Calculated properties

r²SCAN+rVV10 run on amorphous phase of Ta₂O₅, reaction Ta-O + NH3 → Ta-NH2 + H-O of one molecule with one Ta-O bond, at one 2.13 Å bond picked as typical, with the attacked Ta bonded to 6 O, and the leaving O to 3 Ta at angles of 98° and 147° to the bond, in the product (remark: a learned potential made the glass; other bonds change too; the attacked bond doesn't fully break) finished: interatomic distance from the attacked Ta center to the leaving-group O = 2.34 angstrom, distance of the molecule's nitrogen atom from the attacked tantalum atom = 2.15 angstrom, separation of the migrating hydrogen from the molecule-derived nitrogen = 3.19 angstrom, leaving O–transferred H separation = 1.01 angstrom